Simulation summary

Q: What does Tersoff (force field) give for Ge4Si3 (space group R3m) (-2.4% biaxial strain in the (0001) plane)?
A: The strain energy is 15.74 meV atom⁻¹ and the avg. in-plane stress (+ = tension) is -5.072 GPa.

Q: What does MACE-MPA-0 (machine-learned potential) give for TaPb2ScO6 (space group Pmm2) (uniaxially strained by +2% along [001])?
A: The strain energy is 0.990 meV atom⁻¹ and the uniaxial stress (tension positive) is 1.006 GPa.

Q: What does PET-OMat-S+D3(BJ) (machine-learned potential) give for GaTlSeTe (space group R3m) (+3.6% shear, axes [1-100] and [0001])?
A: The strain energy is 1.880 meV atom⁻¹ and the shearing stress is 0.569 GPa.

Q: What does PBE give for SnGeSi2O8 (space group C2) (+1.2% biaxial strain in the (100) plane)?
A: The strain energy is 0.224 meV atom⁻¹ and the avg. in-plane stress (+ = tension) is 0.463 GPa.

Task: estimate the PBE+D3(BJ) result for ZnSnO3 (zinc metastannate) (space group R3c) (biaxially strained by +2% in the (0001) plane).
Answer: strain energy 9.060 meV atom⁻¹ and avg. in-plane stress (+ = tension) 6.215 GPa

Q: What does PET-OMat-S (machine-learned potential) give for NiFe2MnB2 (space group Fmm2) (+5.4% shear, axes [100] and [010])?
A: The strain energy is 10.23 meV atom⁻¹ and the shearing stress is 6.671 GPa.

Task: estimate the MACE-MPA-0 (machine-learned potential) result for HfMoN2 (space group P-6m2) (+1.5% shear strain between [11-20] and [0001]).
Answer: strain energy 0.794 meV atom⁻¹ and shearing stress 1.534 GPa

Q: What does PBE give for ferroelectric lithium tantalate (biaxially strained by +2.25% in the (0001) plane)?
A: The strain energy is 7.266 meV atom⁻¹ and the avg. in-plane stress (+ = tension) is 4.531 GPa.

Q: What does MACE-MPA-0 (machine-learned potential) give for CoPd3Ni2 (space group Amm2) (+2% biaxial strain in the (001) plane)?
A: The strain energy is 7.895 meV atom⁻¹ and the avg. in-plane stress (+ = tension) is 4.603 GPa.

Task: estimate the LDA result for MgBrI (space group P3m1) (uniaxially strained by -0.8% along [11-20]).
Answer: strain energy 0.334 meV atom⁻¹ and uniaxial stress (tension positive) -0.420 GPa

Q: What does rSCAN give for a sheet of MoTe2 (molybdenum ditelluride) (in-plane strain: +2.4%, biaxial)?
A: The strain energy is 13.63 meV atom⁻¹ and the mean in-plane stress (σxx + σyy)/2 (negative in compression) is 2.388 N/m.

Task: estimate the rSCAN result for baddeleyite-type TiO2 (space group P21/c) (+2% biaxial strain in the (100) plane) (remark: doubtful: it includes the strain energy of another functional's geometry).
Answer: strain energy 6.318 meV atom⁻¹